Hf2ZnC [Cmcm, no. 63]
functional: PET-MAD-S 1.6 (machine-learned potential)
minimum optical phonon frequency ω_min at the Γ point (imaginary modes negative): 78.95 cm⁻¹

BeZnS2 [Pna2_1, no. 33]
functional: PET-OMAD-S (machine-learned potential)
minimum optical phonon frequency ω_min at the Γ point (imaginary modes negative): 86.66 cm⁻¹

Hf2NiAsP [P6_3/mmc, no. 194]
functional: DFT (PBEsol)
minimum optical phonon frequency ω_min at the Γ point (imaginary modes negative): 72.60 cm⁻¹

Mn2Co [I41/amd]
functional: MACE-MPA-0 (machine-learned potential)
remark: not the ground state
minimum optical phonon frequency ω_min at the Γ point (imaginary modes negative): 102.9 cm⁻¹